Crystal; Symmetry; Method; Remark; Energy of mixing from AgBr and AgCl in the Fm-3m structure [meV/atom]
Ag4BrCl3; Pm-3m; hybrid DFT (HSE06); doubtful: it includes the strain energy of another functional's geometry; 3.782